Calculated properties

Task: estimate the rev-vdW-DF2 result for the decomposition of surface-bound MoO2Cl2 to surface-bound MoO2Cl and Cl on Mo(110) with 14.3 coadsorbed Al atoms per nm² (1.12 nm² cell) (remark: this method missed its lab check on clean surfaces' barriers; it may split as it lands).
Answer: activation barrier from the adsorbed reactant 0.23 eV